Simulation summary

a-InGaZnO (In:Ga:Zn = 2:1:1), In atom (bonded to 6 O; 3.86 Å from the defect) at an O vacancy (charge 0; the missing O was bonded to 1 In, 1 Ga and 2 Zn; nearest metals In at 1.5 Å, Ga at 1.8 Å, Zn at 1.8 Å, Zn at 2.8 Å and Ga at 3.7 Å) / LAK on r2SCAN geometries (remark: such values missed their lab check, which had only other elements; a learned potential made the glass) / C_Q (e²qQ/h) of ¹¹⁵In: 147 MHz
clean Si(001)-2×1, with one As atom in the nearest like top site that isn't bonded to the site, reaction BH3(g) → BH2* + H* (dissociative adsorption) at the two atoms of one dimer (bare Si and bare Si), 2.36 nm² cell / RPBE//r2SCAN+rVV10 (remark: r2SCAN+rVV10 missed its lab check on barriers) / activation barrier relative to the adsorbed state: 0.06 eV / apparent barrier referenced to separated reactants: -1.62 eV / reverse activation barrier Ea(rev): 0.06 eV
gaseous ZnH(NiPr2), name: (diisopropylamido)hydridozinc / ωB97X-D3(BJ) / Hirshfeld charge on Zn: 0.40 e / q_Hirshfeld(terminal H on central Zn): -0.17 e / Hirshfeld charge on the diisopropylamido ligand: -0.23 e
rocksalt-TiC(001)/fcc-Rh(111) interface, listed from the bottom up, matched at 10:15 surface cells, strained by up to 1%, each crystal's close-packed rows turned from the last one's by 4° / r2SCAN meta-GGA (remark: this method missed its lab check; an idealized interface; it has moments that may be an artifact) / W_adh for TiC (bottom)/Rh (top): 2.93 J m⁻²
IrO2 (P42/mnm), F migration by the interstitial mechanism / r2SCAN+rVV10 on rescaled r2SCAN geometries (remark: not checked against measurements) / activation barrier for 3D migration neglecting zero-point vibrational energy: 2.31 eV / activation energy for three-dimensional migration including r2SCAN zero-point energy: 2.30 eV
amorphous SiO2 with 4.1 OH per nm², tris(acetylacetonato)iridium adsorbed on a full inhibitor layer of (dimethylamino)trimethylsilane (bound by SiMe3(NMe2) + H* → SiC3H9* + C2H7N; 2.8 per nm²), less one molecule per cell,, 1.45 nm² cell / transition-state theory on r2SCAN+rVV10 (remark: not checked against measurements; one patch of a glass that a learned potential made; the slab has a lower form; with estimated vibrations) / activation energy for molecular desorption from the Arrhenius equation at 250 °C: 0.69 eV / log₁₀ of the Arrhenius prefactor for desorption of the intact molecule, in s⁻¹, at 250 °C: 18.9 / 150 °C rate constant for desorption as the intact molecule, as log10(k/s⁻¹): 10.7 / 250 °C rate constant for desorption as the intact molecule, as log10(k/s⁻¹): 12.3
gas-phase dissociation SeCl(NHMe)⁻ (in loosely held pieces) → Se(NHMe)⁻ + Cl / ωB97M-V//ωB97X-D3(BJ) (remark: not checked against measurements) / 0 K dissociation energy: 3.07 eV
the reaction CH3NH2* → CH2NH2* + H* on Si-terminated PtSi(011) (axes b < a < c) / optB88-vdW//rev-vdW-DF2 (remark: the same calculation in rev-vdW-DF2 missed its lab check; the barrier may be too low, as DFT didn't follow the whole path; a much lower path may exist) / activation barrier relative to the adsorbed reactant: 1.52 eV / ETS − E(gas-phase reactant): 0.03 eV
hydrogen interstitial (H_i) in amorphous In-Zn oxide with In:Zn = 5:1, 174-atom sample no. 4, Fermi level at the conduction band minimum, against ½H2 / HISS (remark: a learned potential made the glass; not checked against measurements; the trap may ionise in a larger cell; includes a lasting rearrangement of the glass) / E_form at the most stable site (OH beside 2 trapped e⁻, q = -1): -0.38 eV
RuO4 adsorbed on bare Ta(110), coverage 0.81 per nm², reacted: split into RuO (on Ta) and 3 × O (on Ta), 3 Ru-O bonds opened / r2SCAN+rVV10 (remark: this method missed its lab check) / reactive adsorption energy relative to the gas-phase molecule (negative = exothermic): -16.89 eV
InGaZnO4 in the amorphous state, O atom (bonded to 2 In, 1 Ga and 1 Zn; 2.61 Å from the defect) at an O vacancy holding one H (charge +1; as H on metal; the missing O was bonded to 1 In, 2 Ga and 1 Zn; nearest metals Ga at 1.9 Å, Zn at 2.1 Å, In at 2.3 Å, Ga at 2.5 Å and Ga at 2.9 Å) / r2SCAN meta-GGA (remark: not checked against measurements; a learned potential made the glass; without the cell's charged background, about 0.2 eV higher per unit of positive charge; with the core hole its sign may differ) / O 1s binding energy shift without final-state effects, relative to the O average in the defect-free film: 0.20 eV / ΔEB(O 1s, initial state) with respect to the same site in the defect-free cell: 0.39 eV
4H-SiC (P63mc), vacancy on C's site, 4H polytype, quasi-cubic (k) C site, charge +2 / HSE06 (partly with r2SCAN force constants) + T-matrix (remark: not checked against measurements; the defect's scattering is probably a little low; a weak resonance can come from the cell's size; from a small supercell, whose images affect the defect strongly; a lower structure may have been missed; this charge state may not be the stable one) / phonon-scattering resonance frequency f_res: 4.8 THz
disordered RuO2 layer on Ru(0001), with 3.8 OH per nm² (a model of ruthenium's native oxide) versus amorphous SiO2 with 4.1 OH per nm², initial uptake of HfCl4 after the inhibitor bis(dimethylamino)dimethylsilane (100 Pa; a full layer wherever it stays), precursor at 10 Pa / transition-state theory on optB88-vdW//r2SCAN+rVV10 (no better than guessing on published processes) (remark: r2SCAN+rVV10 missed its lab check on sticking probabilities; first steps on ideal surfaces, not a film's selectivity; one patch of a glass that a learned potential made; the limits are for a further step that takes 1 s or no time; the slab has a lower form; this approach missed its lab check on selectivity; uptake on SiO2 is rough; uptake on oxidised Ru is rough) / lower limit of the base-10 logarithm of the rate of uptake on oxidised Ru relative to that on SiO2 at 250 °C: -3.5 / lower limit of the base-10 logarithm of the rate of uptake on oxidised Ru relative to that on SiO2 at 350 °C: -5.3 / upper limit of log10 of the uptake rate on oxidized Ru over that on SiO2 at 250 °C: 0.4 / upper limit of log10 of the uptake rate on oxidized Ru over that on SiO2 at 350 °C: 0.9
gaseous Ir(NH3), name: ammineiridium / r2SCAN-D4//ωB97X-D3(BJ) (remark: not checked against measurements) / ionization energy without geometry relaxation: 6.89 eV / AIE: 6.93 eV / adiabatic electron affinity for forming the anion as weakly bound fragments: 0.90 eV / E(neutral) − E(anion) at the optimised anion geometry (weakly bound fragments): 1.77 eV
gaseous PtO2, 10 Pa in 100 Pa of N2 / unimolecular rate theory on ωB97M-V//PBE0-D3(BJ) (remark: this method missed its lab check on main-group rates; unsure, as CCSD(T) disagrees; spin-contaminated) / log10(total rate constant/s⁻¹) for single-step unimolecular thermal decomposition at 100 °C: -36.3 / log10(total rate constant/s⁻¹) for single-step unimolecular thermal decomposition at 200 °C: -26.5 / log10(total rate constant/s⁻¹) for single-step unimolecular thermal decomposition at 300 °C: -20.1 / log10(total rate constant/s⁻¹) for single-step unimolecular thermal decomposition at 400 °C: -15.6
amorphous phosphosilicate with a 1:8 phosphorus-to-silicon atom ratio (represented by Si32P4O74), reaction P=O + HF → P(F)-OH of one molecule with one P=O bond, lowest found in a search over such bonds / r2SCAN on r2SCAN+rVV10 geometries (remark: barely checked against measurements; the glass is a bond-switching model; probably about 0.2 eV too low, to judge by coupled cluster on molecules) / barrier height ΔE‡ relative to the infinitely separated molecule and glass: 0.12 eV
gas-phase ion-pair formation e⁻ + MoCl2(NCMe)2 → MoCl(NCMe)2⁺ + Cl⁻ + e⁻, NCMe: acetonitrile / PBE0-D3(BJ)//ωB97X-D3(BJ) (remark: not checked against measurements) / thermodynamic threshold energy at 0 K: 6.08 eV
the aqueous cleavage of the Ge-Si bond of GeH(GeH3)2-SiH3 (a cluster model of SiGe) by water, 3 further explicit waters, in pure water, direct path with no adduct / LC-ωPBE-D3(BJ)/SMD//B3LYP-D4 (remark: this method missed its lab check; in ωB97M-V/SMD it lies below a neighboring minimum, so is no barrier from that side) / Gibbs free energy change from the isolated reactants to the second transition state (involving 2 H transfers) at 25 °C: 190.5 kJ/mol
(100) 180° DW in the tetragonal phase of PbTi0.750Zr0.250O3, one random arrangement of 180 sites / r2SCAN on r2SCAN+rVV10 geometries (remark: not checked against measurements) / areal energy density of the domain wall: 168 mJ/m² / average activation energy per unit wall area for moving a flat domain wall by one step: 64 mJ/m²
Al at the Σ11 (113)[1-10] symmetric tilt grain boundary in fcc Ir, substituting for Ir, 2.72 solute atoms per nm² / r2SCAN meta-GGA / shortest Al–Ir interatomic distance: 2.52 Å / Bader charge on the aluminum solute: 2.29 e / grain boundary expansion relative to the clean boundary, measured along the boundary normal: -0.02 Å
molybdenum (Im-3m, #229), S trapped at a vacancy, S next to 13 Mo, including the vacancy's formation, S taken from H2S with release of H2 / r2SCAN meta-GGA (remark: not checked against measurements) / heat of solution without zero-point correction: 1.61 eV / solution energy E_sol including zero-point energy: 1.50 eV
zinc-blende Si0.5Ge0.5, substitutional nitrogen on the silicon site, an ordered alloy, net spin 0 μB at charge +1 and 1 μB at charge 0 / r2SCAN meta-GGA (remark: such energies were too low in their lab check) / vertical photoluminescence energy for electron capture at charge +1: 0.48 eV / vertical optical ionization energy, electron to the conduction band, initial charge state 0: 0.56 eV / vertical optical emission energy, defect to valence band, charge 0 before capture: 0.22 eV / vertical photoionisation energy for hole release from charge state +1: 0.29 eV
gas-phase dissociation Ru(allyl)(cod) → Ru(cod) + allyl, cod: 1,5-cyclooctadiene / ωB97M-V//ωB97X-D3(BJ) (remark: not checked against measurements) / 0 K bond dissociation energy: 2.81 eV
gaseous OH / ωB97M-V//ωB97X-D3(BJ) / ground-state multiplicity: 2